First-principles data

WNbC2 [R-3m] / revPBE / density of states within about 0.2 eV of the Fermi level 0.429 states/eV per atom / mean Fermi velocity 6.958 10⁵ m/s
TiNbCN [R3m, rhombohedral], shear strain of +3.38% between the [1-100] and [0001] directions / PBEsol / density of states within about 0.2 eV of the Fermi level 0.352 states/eV per atom
BaCuGaP2 [I-4m2, tetragonal], uniaxial strain ε = -0.5% along [100] / PBE (remark: doubtful) / density of states within about 0.2 eV of the Fermi level 0.101 states/eV per atom
zinc-blende GaBi [F-43m], -2% biaxial strain in the (110) plane / RPBE / density of states within about 0.2 eV of the Fermi level 0.111 states/eV per atom / energy relative to the unstrained cell 5.251 meV/atom / mean in-plane stress, positive in tension -1.326 GPa